Computed values

Formula & Symmetry & System & Theory & Remark & Result & measured \\
\hline
Ca2Ir4ZnP3 & P-4m2 & neutral Ir vacancy (site 2 of 3), 30-atom cell & DFT-HSE06 & - & near-Fermi-level density of states (DOS, window half-width ≈ 0.4 eV) 0.332 states/eV per atom & - \\
Th2S3-type Ti2O3 & - & hafnium dopant on a titanium site (site 2 of 2), on 1 of 16 sublattice sites & evGW0@r2SCAN & doubtful & theoretical widest gap in the density of states around EF 0.566 eV; theoretical energy separation between the highest filled and lowest empty states 0.566 eV & undoped Ti2O3 (corundum, R-3c): band gap 0.1 eV (approximate, low-temperature insulating phase) \\
TaCuZn2 & - & thin (110)-oriented layer, roughly 8 Å in thickness, outermost Cu sites occupied by Au & LDA (VWN) & - & near-Fermi-level density of states (DOS, window half-width ≈ 0.2 eV) 0.389 states/eV per atom & - \\
Mg2ZnCd2O5 & No. 8 & - & DFT-r2SCAN & - & heat of formation -1.95 eV/atom & - \\